DFT results

Q: What does PBEsol give for neptunium monotelluride (Pm-3m, #221)?
A: The stiffness matrix element C12 is 51.90 GPa, the stiffness matrix element C44 is 51.00 GPa, the largest on-site spin moment is 4.260 μB, the Hill-averaged Poisson ratio is 0.255, the longitudinal wave speed cL in a polycrystal is 3.348 km s⁻¹ and the S-wave velocity of the polycrystalline material is 1.919 km s⁻¹.

Q: What does rev-vdW-DF2 give for Pt3Mo (Pm-3m, #221)?
A: The stiffness matrix element C12 is 210.9 GPa, the stiffness matrix element C44 is 129.2 GPa, the largest on-site spin moment is 1.272 μB, the Hill-averaged Poisson ratio is 0.324, the longitudinal wave speed cL in a polycrystal is 4.676 km s⁻¹ and the S-wave velocity of the polycrystalline material is 2.386 km s⁻¹.

Q: What does r2SCAN give for EuPt (P63/mmc)?
A: The stiffness matrix element C12 is 52.73 GPa, the stiffness matrix element C13 is 57.70 GPa, the stiffness matrix element C33 is 147.5 GPa, the stiffness matrix element C44 is 30.04 GPa, the largest on-site spin moment is 6.810 μB and the Hill-averaged Poisson ratio is 0.332.

Q: What does r2SCAN give for InCoFe (I4mm, #107)?
A: The stiffness matrix element C12 is 110.5 GPa, the stiffness matrix element C13 is 97.12 GPa, the stiffness matrix element C33 is 160.6 GPa, the stiffness matrix element C44 is 81.49 GPa, the largest on-site spin moment is 2.969 μB and the atomic orbital magnetic moment (most magnetic element) is 0.067 μB.

Q: What does PBEsol give for ZnFeIr2 (Fm-3m)?
A: The stiffness matrix element C12 is 220.7 GPa, the stiffness matrix element C44 is 151.5 GPa, the largest on-site spin moment is 3.077 μB, the Hill-averaged Poisson ratio is 0.325, the longitudinal wave speed cL in a polycrystal is 5.000 km s⁻¹ and the S-wave velocity of the polycrystalline material is 2.546 km s⁻¹.

Task: estimate the r2SCAN result for CoFeMoGe (F-43m, #216).
Answer: stiffness matrix element C12 200.8 GPa, stiffness matrix element C44 110.3 GPa, largest on-site spin moment 1.432 μB, Hill-averaged Poisson ratio 0.351, longitudinal wave speed cL in a polycrystal 5.935 km s⁻¹ and S-wave velocity of the polycrystalline material 2.841 km s⁻¹

Task: estimate the r2SCAN result for Rh2MnSi (Fm-3m, #225).
Answer: stiffness matrix element C12 199.1 GPa, stiffness matrix element C44 104.0 GPa, largest on-site spin moment 3.865 μB, Hill-averaged Poisson ratio 0.355, longitudinal wave speed cL in a polycrystal 5.984 km s⁻¹ and S-wave velocity of the polycrystalline material 2.837 km s⁻¹

Task: estimate the r2SCAN result for CrFe2Cu (I4/mmm) (remark: doubtful).
Answer: stiffness matrix element C12 153.0 GPa, stiffness matrix element C13 79.68 GPa, stiffness matrix element C33 200.9 GPa, stiffness matrix element C44 104.8 GPa, largest on-site spin moment 2.997 μB and Hill-averaged Poisson ratio 0.255